| Crystal | Case | Theory | Remark | Result |
|---|---|---|---|---|
| *CH3C(CH)C(CH2)(CH3)O + *O → *CH3C(C)C(CH2)(CH3)O + *OH on Ru(0001) | - | harmonic transition-state theory on RPBE//rev-vdW-DF2 | - | log10 of the site-normalized forward rate constant in s⁻¹ at unit coverages, 200 °C 0.1; log10 of the site-normalized forward rate constant in s⁻¹ at unit coverages, 300 °C 2.5; log10 of the site-normalized forward rate constant in s⁻¹ at unit coverages, 400 °C 4.1; common logarithm of the rate constant of the back reaction in s⁻¹ per site, at 300 °C and unit coverages 3.1 |
| reaction star-C4* → CCC* + C* on Ni/Si-terminated NiSi(111) | star-C4: three bare carbon atoms around a fourth | harmonic transition-state theory on RPBE//rev-vdW-DF2 | the surface itself rearranges | log10 of the forward rate coefficient in s⁻¹ at 200 °C -1.1; log10 of the forward rate coefficient in s⁻¹ at 300 °C 1.5; log10 of the forward rate coefficient in s⁻¹ at 400 °C 3.3; common logarithm of the rate constant of the back reaction in s⁻¹ per site, at 300 °C and unit coverages -4.9 |
| reaction Al(Me-amd)(C2H5)* → Al(Me-amd)* + C2H5* on Al-terminated θ-CuAl2(001) | Me-amd: N,N'-dimethylacetamidinate | harmonic transition-state theory on RPBE//rev-vdW-DF2 | - | log10 of the forward rate coefficient in s⁻¹ at 200 °C 1.7; log10 of the forward rate coefficient in s⁻¹ at 300 °C 3.5; log10 of the forward rate coefficient in s⁻¹ at 400 °C 4.9; common logarithm of the rate constant of the back reaction in s⁻¹ per site, at 300 °C and unit coverages 6.9 |
| surface reaction CH2CH_ads → C2H2_ads + H_ads on single-crystal Ni(111) | - | harmonic transition-state theory on RPBE//rev-vdW-DF2 | - | log10 of the forward rate coefficient in s⁻¹ at 200 °C 9.9; log10 of the forward rate coefficient in s⁻¹ at 300 °C 10.4; log10 of the forward rate coefficient in s⁻¹ at 400 °C 10.7; common logarithm of the rate constant of the back reaction in s⁻¹ per site, at 300 °C and unit coverages 5.1 |
| MoO2I2* → MoO2I* + I* on the Si-terminated (10-11) surface of hexagonal MoSi2 | - | harmonic transition-state theory on r2SCAN+rVV10//rev-vdW-DF2 | the same calculation in rev-vdW-DF2 missed its lab check on barriers; it probably has a faster way to split | log10 of the forward rate coefficient in s⁻¹ at 200 °C 12.0; log10 of the forward rate coefficient in s⁻¹ at 300 °C 12.0; log10 of the forward rate coefficient in s⁻¹ at 400 °C 12.1; log10 of the reaction probability per incident gas molecule at 300 °C 0.0 |
| the reaction acac* + NH3* → Hacac* + NH2* on Co(0001) | Hacac: acetylacetone (enol), acac: acetylacetonate | harmonic transition-state theory on r2SCAN+rVV10//rev-vdW-DF2 | the same calculation in rev-vdW-DF2 missed its lab check on barriers | log10 of the site-normalized forward rate constant in s⁻¹ at unit coverages, 200 °C 0.2; log10 of the site-normalized forward rate constant in s⁻¹ at unit coverages, 300 °C 2.3; log10 of the site-normalized forward rate constant in s⁻¹ at unit coverages, 400 °C 3.8; common logarithm of the rate constant of the back reaction in s⁻¹ per site, at 300 °C and unit coverages 9.4 |
| *CH3CH2OH + *O → *CH3CH2O + *OH on Mo(110) | - | harmonic transition-state theory on RPBE//rev-vdW-DF2 | - | log10 of the site-normalized forward rate constant in s⁻¹ at unit coverages, 200 °C 10.7; log10 of the site-normalized forward rate constant in s⁻¹ at unit coverages, 300 °C 11.1; log10 of the site-normalized forward rate constant in s⁻¹ at unit coverages, 400 °C 11.3; common logarithm of the rate constant of the back reaction in s⁻¹ per site, at 300 °C and unit coverages 8.7 |
| hfac* + HCOOH* → Hhfac* + HCOO* on Rh(211) | Hhfac: hexafluoroacetylacetone (enol), hfac: hexafluoroacetylacetonate | harmonic transition-state theory on RPBE//rev-vdW-DF2 | - | log10 of the site-normalized forward rate constant in s⁻¹ at unit coverages, 200 °C 13.0; log10 of the site-normalized forward rate constant in s⁻¹ at unit coverages, 300 °C 13.1; log10 of the site-normalized forward rate constant in s⁻¹ at unit coverages, 400 °C 13.1; common logarithm of the rate constant of the back reaction in s⁻¹ per site, at 300 °C and unit coverages 5.4 |
| decomposition of adsorbed BOC(CF3)(CHC(CF3)(O)) to adsorbed hexafluoroacetylacetonate and an adsorbed boron atom on Ir(211) | hfac: hexafluoroacetylacetonate | harmonic transition-state theory on r2SCAN+rVV10//rev-vdW-DF2 | the same calculation in rev-vdW-DF2 missed its lab check on barriers | log10 of the forward rate coefficient in s⁻¹ at 200 °C 1.9; log10 of the forward rate coefficient in s⁻¹ at 300 °C 3.8; log10 of the forward rate coefficient in s⁻¹ at 400 °C 5.2; common logarithm of the rate constant of the back reaction in s⁻¹ per site, at 300 °C and unit coverages 5.9 |
| the reaction Al(C2H5)3* + CoCl2* → Al(C2H5)3Cl* + CoCl* on Al/Co-terminated CoAl(110) | - | harmonic transition-state theory on rev-vdW-DF2 | this method missed its lab check on barriers; only an estimate, as no saddle converged | log10 of the site-normalized forward rate constant in s⁻¹ at unit coverages, 200 °C 12.2; log10 of the site-normalized forward rate constant in s⁻¹ at unit coverages, 300 °C 12.1; log10 of the site-normalized forward rate constant in s⁻¹ at unit coverages, 400 °C 12.1 |
| reaction Ni(CH2CHCH2)(Cp)* → Ni(cyclo[CCHCHCHCH])(CH2CHCH2)* + H* on Ni-terminated δ-Ni2Si(100) (axes b < a < c) | - | harmonic transition-state theory on rev-vdW-DF2 | this method missed its lab check on barriers; close to its periodic image, so may depend on the cell's size; the barrier may be too low, as DFT didn't follow the whole path | log10 of the forward rate coefficient in s⁻¹ at 200 °C -0.5; log10 of the forward rate coefficient in s⁻¹ at 300 °C 1.9; log10 of the forward rate coefficient in s⁻¹ at 400 °C 3.6; common logarithm of the rate constant of the back reaction in s⁻¹ per site, at 300 °C and unit coverages 1.6; log10 of the reaction probability per incident gas molecule at 300 °C 0.0 |
| the reaction CH3CCH* → CH2CCH* + H* on Si-terminated TaSi2(10-12) | - | harmonic transition-state theory on optB88-vdW//rev-vdW-DF2 | the same calculation in rev-vdW-DF2 missed its lab check on barriers | log10 of the forward rate coefficient in s⁻¹ at 200 °C 6.1; log10 of the forward rate coefficient in s⁻¹ at 300 °C 7.2; log10 of the forward rate coefficient in s⁻¹ at 400 °C 8.0; log10 of the reaction probability per incident gas molecule at 300 °C 0.0 |